DFT results

transition-state theory on HSE06-D3(BJ)//r2SCAN+rVV10 gives the reaction O-[C4H12NSi]* + Ru(EtCp)(NC4H4) → O-Ru(NC4H4)* + [C4H12NSi]EtCp (Ru(EtCp)(NC4H4) = (ethylcyclopentadienyl)(pyrrolyl)ruthenium) at a full inhibitor layer of bis(dimethylamino)dimethylsilane (bound by SiMe2(NMe2)2 + H* → SiC4H12N* + C2H7N; 2.1 per nm²), less one molecule per cell, on a-SiO2 with an OH site density of 4.1 sites/nm² (1.45 nm² cell, gas at 10 Pa) (remark: not checked against measurements; from a constrained structure, not a true saddle; one patch of a glass that a learned potential made; the reference layer relaxed to a lower form; the slab has a lower form; with estimated vibrations) a common logarithm of the forward reaction rate coefficient (per second, from the adsorbed state) at 250 °C of -38.9.